Calculated properties

Within ωB97M-V/SMD//B3LYP-D4, the aqueous etch step in which H2O cleaves the Si-Si bond of Si(OH)3-Si(SiH3)(GeH3)2 (cluster model of SiGe) (pure water, 3 explicit water molecules added, via the associative pathway) (remark: this method missed its lab check; the change with temperature is unreliable) is found to have a Gibbs energy barrier at 80 °C (largest rise from the reactants or any minimum reached first) of 94.4 kJ/mol, a log10 of the Eyring rate per bond in s⁻¹ (80 °C, in pure water) of -1.1, a Gibbs energy barrier at 160 °C (largest rise from the reactants or any minimum reached first) of 110.0 kJ/mol and a log10 of the Eyring rate per bond in s⁻¹ (160 °C, in pure water) of -0.3.
the reaction Ir(C2H4)2(Cp)* → Ir(C2H4)(Cp)* + C2H4* on Ir(100) was studied in r2SCAN+rVV10//rev-vdW-DF2 (remark: this method puts whole depositions too far uphill; an adsorbate's ring lies on the surface, and has nearly left its metal), where its reaction energy (each species adsorbed separately) equals -3.91 eV.
Hf migration by the vacancy mechanism in NiSi (Pnma) (on Ni's site, paired with a vacancy of Ni, axes b < a < c) was studied in RPBE on r2SCAN geometries (remark: the same calculation in r2SCAN missed its lab check; an upper bound), where its activation energy of diffusion at a fixed vacancy concentration equals 1.26 eV.
A Sn atom (bonded to 3 Cl, and to 2 O of the surface) of intact adsorbed SnCl4 on clean α-Al2O3(0001) surface (0.73 nm⁻² coverage) was studied in HSE06 ΔSCF on r2SCAN+rVV10 geometries (remark: not checked against measurements; partly dissociated, with a bond stretched by over 18%; at best metastable, as a reacted form is lower; less sure, as electrons probably drifted into a level that the hole pulls down), where its core-level Sn 3d5/2 binding-energy shift (relative to Sn bonded to 4 Cl in gaseous SnCl4) equals -2.16 eV.
Within HSE06 (partly with r2SCAN force constants) + T-matrix and Boltzmann transport, the P_i defect in monoclinic HfO2 (charge state +3, free-carrier scattering neglected, directionally averaged) (remark: the same calculation in r2SCAN missed its lab check on dopants that give free carriers; the defect's scattering is probably a little low; the host's anharmonic force constants fit less well than usual) is found to have a lattice thermal conductivity at 300 K (1e17 defects/cm³) of 13.0 W/(m K), a lattice thermal conductivity at 300 K (1e18 defects/cm³) of 13.0 W/(m K), a lattice thermal conductivity at 300 K (1e19 defects/cm³) of 12.5 W/(m K), a lattice thermal conductivity at 300 K (1e20 defects/cm³) of 9.65 W/(m K) and a lattice thermal conductivity at 300 K (1e21 defects/cm³) of 4.86 W/(m K).
Within DD-PBE0 on HSE06 geometries, the P_Si-Va_C complex in 3C-SiC (3C polytype, charge +2, spin 1/2, about C3v symmetry, nucleus: C with 4 Si at 1.88 to 1.89 Å, 4.68 Å from the atom with the most spin, mean of 3 alike) is found to have an isotropic ¹³C hyperfine coupling a of 4.87 MHz, an axial ¹³C hyperfine coupling b (A∥ = a + 2b) of 1.44 MHz and a net spin on the atom (in its Voronoi cell) of 0.013 electrons.
Within hybrid DFT (HSE06), the B_Si-F_O complex in HfSiO4 (I4_1/amd) (lowest-energy configuration for each charge state) (remark: the pair may not be bound; not checked against measurements) is found to have a transition level above valence band (0/-2) of 6.50 eV, a pressure coefficient of the transition level's height above the valence band (0/-2) of 14 meV/GPa and a pressure coefficient of the transition level's depth below the conduction band (0/-2) of 10 meV/GPa.
The Ca_Ga-In_Ga complex in beta-Ga2O3 (charge +1, spin 1, on the Ga site with 6 O at a mean 2.00 Å and the Ga site with 6 O at a mean 2.00 Å, about C1 symmetry, nucleus: Ga with 6 O at 1.92 to 2.08 Å, 2.08 Å from the atom with the most spin) was studied in PBEsol on HSE06 geometries (remark: the isotropic part lacks core polarization), where its isotropic ⁶⁹Ga hyperfine coupling a equals -19.2 MHz and its axial ⁶⁹Ga hyperfine coupling b (A∥ = a + 2b) equals -0.16 MHz.